When the oxygen–hydrogen complex (O_i–H_i) in 4H-silicon carbide (4H host, defect with charge -1 and Cs point-group symmetry) is calculated with r2SCAN meta-GGA (remark: the structure may be metastable in r2SCAN), the bond length H-Si (the shortest at the defect) is 1.509 Å, the bond length O-C (at the defect) is 1.407 Å and the net spin moment is 0 μB.
When the hydrogen–germanium complex (H_i–Ge_Si) in diamond cubic silicon [Fd-3m, #227] (net charge +1, approximate point group C3v) is calculated with HSE06 at r²SCAN's lattice (remark: the structure may be metastable in r2SCAN), the bond length H-Si (at the defect, 64-site cell, one k-point) is 1.551 Å.